DFT results

Q: What does r2SCAN+rVV10 give for monoclinic LaSbS3 (space group No. 14)?
A: The minimum antimony–sulfur bond distance d_min is 2.41 Å and the minimum lanthanum–sulfur bond distance d_min is 2.87 Å.

Task: estimate the r2SCAN result for La2Y (space group P-3m1).
Answer: saturation magnetization 0.088 T and spin polarization ratio at the Fermi level 17 %

Task: estimate the r2SCAN result for tetragonal Sc2Co5ZnB2 (space group No. 127).
Answer: bare plasma frequency ωpl 2.17 eV, RMS Fermi velocity 2.56 ×10⁵ m/s, ρλ 27.9 ×10⁻¹⁶ Ω m², smallest principal plasma frequency 1.82 eV, Drude plasma energy (maximum over directions) 2.74 eV and ρλ product along the best axis 17.7 ×10⁻¹⁶ Ω m²

Task: estimate the r2SCAN result for trigonal LiInAs (space group No. 164).
Answer: As 4p-band center vs. VBM (occupied states) -2.98 eV